Computed values

Task: estimate the B3LYP-D4/C-PCM with no outer waters result for [Ru(C5H10NO2S)(H2O)3]²⁺(aq) (octahedral, doublet, ligand bound by 1 amine N, 1 carboxyl O and 1 thioether S; ligand, in any protonation state: L-methioninate).
Answer: O-H bond length of the most positive H 0.973 Å, zero-point energy 620.1 kJ/mol and coordination number of Ru 6

Q: What does r2SCAN+rVV10 give for an adatom of Cl on free-standing puckered monolayer SnS (remark: not checked against measurements)?
A: The binding energy of the free neutral atom to the sheet (positive if bound) is 2.28 eV.

Task: estimate the r2SCAN + transition-state theory with r2SCAN vibrations result for an isolated Cu adatom on C2/m-phase CuAl(110) with Al surface termination (ideally cut slab, termination of lowest surface energy, bulk cell with β = 125°) (remark: this method missed its lab check on pure metals' adatoms; its lowest form is Cu on Al's site plus Al adatom; this ideal face wouldn't be stable in equilibrium).
Answer: log10 of the defect's own diffusion coefficient in cm²/s at 300 °C (along [1-10]) -7.8, log10 of the surface mass-transport diffusivity δD in cm³/s at 100 °C (along [1-10], stoichiometric crystal) -22.7, log10 of the surface mass-transport diffusivity δD in cm³/s at 300 °C (along [1-10], stoichiometric crystal) -18.0 and log10 of the surface mass-transport diffusivity δD in cm³/s at 400 °C (along [1-10], stoichiometric crystal) -16.7

Task: estimate the r2SCAN-D4//ωB97X-D3(BJ) result for the insertion SiCl(CH3)3(g) + SiCl2(g) → CH3SiCl(CH3)SiCl2CH3(g).
Answer: reaction enthalpy at 298 K -159.5 kJ/mol

Task: estimate the r2SCAN ΔSCF result for B on C's site next to P on Si's site in 4H-SiC (P63mc) (4H polytype, charge 0, on the C site with 4 Si at 1.89 Å and the Si site with 4 C at 1.88 to 1.89 Å, atom: P with 3 C at 1.84 Å and 1 B at 1.85 Å, part of the defect) (remark: such values missed their lab check, which had only other elements).
Answer: core-level P 2p binding-energy shift (relative to P on Si's site at charge +1) -1.26 eV, initial-state part of the P 2p shift (relative to P on Si's site at charge +1) -1.22 eV and final-state (screening) part of the P 2p shift (relative to P on Si's site at charge +1) -0.04 eV

Task: estimate the r2SCAN-D4/SMD//B3LYP-D4 with 12 explicit outer waters result for the proton dissociation step [HfF(OH)(H2O)5]^2+ <=> [HfF(OH)2(H2O)4]^+ + H^+ in water (remark: the same calculation in ωB97M-V/SMD missed its lab check; the method's mean absolute error on like measurements is 2.6 log units).
Answer: pKa at 25 °C 2.1

Q: What does a collision-limit estimate on ωB97M-V//PBE0-D3(BJ) give for the gas-phase reaction SnMe3(NEt2) → SnMe2(NEt2) + Me (remark: not checked against measurements)?
A: The log10 of an upper bound on the high-pressure rate constant in s⁻¹ (200 °C) is -12.6, the log10 of an upper bound on the high-pressure rate constant in s⁻¹ (300 °C) is -7.2 and the log10 of an upper bound on the high-pressure rate constant in s⁻¹ (400 °C) is -3.4.

Q: What does ωB97X-D3(BJ) give for gaseous Pt(SiH2Cl)(CH3)2Cl?
A: The dipole moment is 4.34 D.

Task: estimate the r2SCAN+rVV10//rev-vdW-DF2 result for the reaction cyclo[C(CH2CH3)(SiH)CHCHCHCH]* → cyclo[C(CH2CH3)(Si)CHCHCHCH]* + H* on Si-terminated NiSi2(111) (remark: not checked against measurements).
Answer: reaction energy (each species adsorbed separately) 0.09 eV

Task: estimate the transition-state theory on rev-vdW-DF2//r2SCAN+rVV10 result for the reaction [C6H17N2Si]* + Ru(EtCp)2 → EtCp* + [C6H17N2Si]Ru(EtCp)* (Ru(EtCp)2 = bis(ethylcyclopentadienyl)ruthenium) at a full inhibitor layer of bis(dimethylamino)dimethylsilane (bound by SiMe2(NMe2)2 → SiC6H17N2* + ½ H2; 2.0 per nm²) on clean Mo(110) surface (10 Pa gas pressure, 1.54 nm² cell) (remark: not checked against measurements; from a constrained structure, not a true saddle; with estimated vibrations).
Answer: log10 of the rate constant of the reaction from the adsorbed state in s⁻¹ (250 °C) -36.0

Q: What does HSE06 give for Zn occupying one In site near the interface between (001)-oriented bixbyite In2O3 and an amorphous Al2O3 overlayer (located in bixbyite-type In2O3 at a distance of 3.9 Å from interface 1) (remark: one site in one model; this method missed its lab check)?
A: The transition level above valence band of bixbyite In2O3 (+1/-1) is 0.92 eV.

Q: What does PBE0-D3(BJ)//ωB97X-D3(BJ) give for the gas-phase dissociative ionization e⁻ + SiF3(NEt2) → SiF3 + NEt2⁺ (rearranged) + 2 e⁻ (remark: not checked against measurements)?
A: The thermochemical threshold energy at 0 K is 9.46 eV.

Q: What does r2SCAN+rVV10 give for tetragonal (P42/nmc) ZrO2 with Y on 6.25% of the cation sites and Nb on 6.25% of the cation sites (clamped to the polar phase's (001) plane at -2% biaxial strain, in its own lowest orientation, one quasi-random Zr28Y2Nb2O64 cell)?
A: The volume per cation site is 33.48 Å³ and the mean in-plane stress (positive if tensile) is -3.3 GPa.

Q: What does PBE0-D3(BJ) give for the gas-phase reaction VCl3(OiPr) → VCl3 + OiPr?
A: The V-O distance to the leaving ligand in the reactant is 1.705 Å, the total Wiberg-Mayer bond order to the leaving ligand is 1.19, the relaxed force constant of the bond that breaks is 458 N/m, the Bader charge on the leaving ligand in the reactant is -0.37 e and the electronic dissociation energy to unrelaxed fragments is 364 kJ/mol.

Q: What does PBEsol give for Sc-doped m-Hf0.5Zr0.5O2 (P21/c), 6.25 cat% Sc, with 1.56% compensating O vacancies (in-plane cell vectors of the polar phase's (111) plane scaled by +1% biaxial strain, own orientation of lowest energy, one special quasi-random Hf15Zr15Sc2O63 cell) (remark: not checked against measurements)?
A: The calculated band gap (counting any defect levels) is 3.5 eV.

Task: estimate the PBEsol ΔSCF on r2SCAN+rVV10 geometries result for a Zr atom (bonded to 4 Cl, and to 2 O of the surface) of intact adsorbed ZrCl4 on (OH + H)/Si(100)-(2×1) (one pair per dimer, all OH on one side of the row) (areal coverage of 0.85 per square nanometer) (remark: not checked against measurements; less sure, as electrons probably drifted into a level that the hole pulls down; less sure for a transition metal in a compound).
Answer: core-level Zr 3d5/2 binding-energy shift (relative to Zr bonded to 4 Cl in gaseous ZrCl4) -2.71 eV

Task: estimate the HSE06-D3(BJ)//r2SCAN+rVV10 result for the etch step (*N)2SnF2 + HCl(g) → (*N)SnClF2 + *NH (HCl breaking the Sn-N back bond; once the site has reacted with 1 HF; Sn in place of the reacting Si atom; the site also has a dative bond to *NH2) on β-Si3N4(0001) with 6.0 NH2 and 6.0 NH per nm² (1.50 nm² cell) (remark: r2SCAN+rVV10 missed its lab check on barriers; a higher saddle may lie on the way; a lower adsorbed state, with the proton already passed, may exist; a proton is already shared or passed in the adsorbed state).
Answer: activation barrier (from the adsorbed state) 2.97 eV

Q: What does r2SCAN+rVV10 give for the reaction [C5H7O2]* + Mo(PhEt)2 → [C5H7O2]Mo(PhEt)* + PhEt (Mo(PhEt)2 = bis(ethylbenzene)molybdenum) at a full inhibitor layer of acetylacetone (enol) (bound by Hacac → C5H7O2* + ½ H2; 3.4 per nm²), less one molecule per cell, on clean (100) surface of TiN (in-plane cell area 1.78 nm²) (remark: not checked against measurements)?
A: The reaction energy (from the separated reactants to the adsorbed products) is 0.21 eV and the reaction energy (from the separated reactants to the separated products) is 0.65 eV.

Task: estimate the PBEsol ΔSCF on HSE06 geometries result for an Al atom (bonded to 4 O at 1.73 to 1.75 Å; 5.6 Å into the amorphous Al2O3 from the interface) in a stack of a-ZrO2/a-Al2O3 stack (remark: atoms' shifts narrowly missed their lab check; one small model of the interface; the frozen core made Al's shifts 12% off in test molecules).
Answer: core-level Al 2p binding-energy shift (relative to the mean line inside the amorphous Al2O3) -0.27 eV, initial-state part of the Al 2p shift (relative to the mean line inside the amorphous Al2O3) -0.30 eV and final-state (screening) part of the Al 2p shift (relative to the mean line inside the amorphous Al2O3) 0.03 eV

Task: estimate the r2SCAN+rVV10 result for the removal of one surface atom as SiH4(g) on H-adsorbed NiSi(010) (14.2 atoms/nm² on the bare surface, Pnma setting with b shortest) (1.13 nm² slab cell) (remark: not checked against measurements; a rebuilt layer, which a real surface needn't reach; an upper bound; the starting surface has a lower form).
Answer: removal energy (at the easiest site found, with any ligands taken from the surface) 3.02 eV

Q: What does PBEsol give for W cluster with 4 atoms on Ir(111) (non-reacted adsorption configuration) (remark: the same calculation in r2SCAN+rVV10 missed its lab check)?
A: The energy of the heaped or upright form less the flat-lying form is 1.10 eV.

Q: What does r2SCAN give for a Ga atom (neighbours O at 1.83, 1.93 and 2.05 Å; nearest metal Ga at 3.18 Å; 1.82 Å from the defect) with the most spin in its sphere at an O vacancy (charge +1; the missing O was bonded to 3 Ga; nearest metals Ga at 1.8 Å, Ga at 2.1 Å, Ga at 2.6 Å, Ga at 3.1 Å and Ga at 3.1 Å) in amorphous Ga-Zn-O with Ga:Zn = 5:1 (remark: a learned potential made the glass; this form is never the stable one in HSE06)?
A: The net s spin on the atom (in its PAW sphere) is 0.215 electrons, the net p spin on the atom (in its PAW sphere) is 0.118 electrons and the net d spin on the atom (in its PAW sphere) is 0.002 electrons.

Task: estimate the r2SCAN-D4//ωB97X-D3(BJ) result for the gas-phase dissociative electron attachment e⁻ + Mo(C6H6)(CO) → Mo(CO)⁻ + C6H6 (remark: not checked against measurements; the double hybrid and the other functionals disagree; a ground state's spin is unsure).
Answer: thermochemical threshold energy at 0 K 1.72 eV

Q: What does a collision-limit estimate on r2SCAN-D4//PBE0-D3(BJ) give for the gas-phase reaction SnCpMe3 → SnMe3 + Cp (remark: not checked against measurements)?
A: The log10 of an upper bound on the high-pressure rate constant in s⁻¹ (200 °C) is -5.3, the log10 of an upper bound on the high-pressure rate constant in s⁻¹ (300 °C) is -1.1 and the log10 of an upper bound on the high-pressure rate constant in s⁻¹ (400 °C) is 1.9.

Task: estimate the r2SCAN result for an In atom (bonded to 5 O and 1 H; to 6 O without the defect; 2.25 Å from the defect) at an O vacancy holding one H (charge -1; as H on metal; the missing O was bonded to 3 In and 1 Ga; nearest metals Ga at 1.5 Å, Zn at 1.9 Å, Ga at 2.2 Å, Zn at 3.2 Å and Ga at 3.3 Å) in amorphous-phase InGaZnO4 (remark: such values missed their lab check, which had only other elements; a learned potential made the glass; metals trap two of the electrons, and in HSE06 such forms are almost never as stable as charge +1).
Answer: quadrupole coupling C_Q of ¹¹⁵In 85 MHz and field-gradient asymmetry η 0.54

Q: What does r2SCAN+rVV10 give for a Si atom (in Cl2Si; bonded to 2 Cl, and to O and Si of the surface) of reacted SiCl2 (inserted into a surface Si-O bond) on amorphous SiO2 with 4.1 OH per nm² (coverage 0.69 per nm²) (remark: one small patch, and a learned potential made the glass; the surface is metastable, as it has a lower form; other products may be lower)?
A: The shortest bond length Si-Cl is 2.04 Å, the longest bond length Si-Cl is 2.05 Å, the bond length Si-O (to the surface) is 1.64 Å, the bond length Si-Si (to the surface) is 2.40 Å and the height above the adsorbate-free surface's top heavy atom is -1.2 Å.

Q: What does PBEsol at r2SCAN's lattice give for a Be substitutional on Ga (BeGa) in zinc-blende GaAs (charge -1, Td symmetry, local vibrational mode: the only one, 3-fold degenerate)?
A: The harmonic wavenumber (64-site cell, one k-point) is 476 cm-1.

Task: estimate the r2SCAN+rVV10 result for the tungsten adatom on graphene (remark: functionals disagree on its spin).
Answer: distance to the nearest C atom (at the easiest hop's saddle) 2.34 Å, height above the clean surface's outermost atom (at the easiest hop's saddle) 2.41 Å, Bader charge (at the easiest hop's saddle) 0.34 e and magnitude of its Hirshfeld spin moment (at the easiest hop's saddle) 5.11 μB

Q: What does transition-state theory on optB88-vdW//r2SCAN+rVV10 give for MoCl5 adsorbed on a full inhibitor layer of aniline (bound by aniline → C6H6N* + H*; 1.7 per nm²) on amorphous HfO2 with no terminating surface groups (10 Pa gas pressure, 1.19 nm² cell) (remark: not checked against measurements; one patch of a glass that a learned potential made; with estimated vibrations)?
A: The log10 of the equilibrium fractional coverage by the intact molecule, ignoring reactions (400 °C) is 0.0.

Task: estimate the r2SCAN+rVV10 result for wurtzite Al0.67Sc0.33N with Hf on 4.17% of the cation sites and C on 4.17% of the anion sites (stress-free, Al30Sc16Hf2C2N46 SQS supercell, one configuration).
Answer: mean Bader charge of Al 2.49 e, mean Bader charge of Sc 1.88 e, mean Bader charge of Hf 2.28 e, mean Bader charge of N -2.26 e and mean Bader charge of C -2.76 e

Q: What does r2SCAN give for interstitial Mo in a-SiN:H with 20 at.% H (q = +3, E_F = E_g/2 above the VBM, average of the lowest-energy sites of all cells) (remark: not checked against measurements; the glass is a bond-switching model; the guest binds to a flaw of the glass in some cells)?
A: The solution energy (against bulk Mo) is 5.84 eV and the solution energy (against a free Mo atom) is 0.23 eV.

Q: What does r2SCAN on HSE06 geometries give for a Mg substitutional on Ti (MgTi) in tetragonal SrTiO3 (#140) (charge -1, spin 1/2, about C1 symmetry, nucleus: O with 2 Ti at 1.88 to 2.03 Å and 2 Sr at 2.63 to 2.66 Å, 2.77 Å from the atom with the most spin) (remark: this charge is never the stable one; some of the distortion may be the host's own; in a test radical the isotropic part was over 25% off the all-electron value)?
A: The isotropic ¹⁷O hyperfine coupling a is -2.97 MHz and the axial ¹⁷O hyperfine coupling b (A∥ = a + 2b) is -4.22 MHz.